First-principles data

* FeSi-type ruthenium monosilicide in P2₁3, Rh substitutional on Ru, 1 out of 16: AK13 (remark: doubtful: the moment doesn't fit the electron count, so bands are partly filled on this k-mesh) total spin moment ms of the cell 0.530 μB, maximum site-projected spin moment 0.103 μB